[RPBE] Si substituting for Cu at the coincidence interface of Al-terminated θ-CuAl2(001) with O-terminated α-quartz SiO2(0001), interfacial solute density of one atom per 1.08 nm², 3:5 surface cells in coincidence at 15°, SiO2 side strained by 3.5% and -0.4% (remark: the same calculation in r2SCAN missed its lab check; an idealized interface, with no sites tried inside the SiO2; the partner has distorted; the conductor would break within itself first; the fracture surfaces are metastable; the bare oxygen-rich face may have a lower form): free-surface minus interface segregation energy per solute atom (Rice-Wang, negative = embrittling), with the solute on the CuAl2 fracture surface = 0.11 eV
[B2GP-PLYP-D3(BJ)//ωB97X-D3(BJ)] gas-phase dissociative electron attachment e⁻ + Hf(NHMe)(OMe)3 → Hf(NHMe)(OMe)2 + OCH3⁻ (remark: not checked against measurements): thermochemical threshold at 0 K = 3.68 eV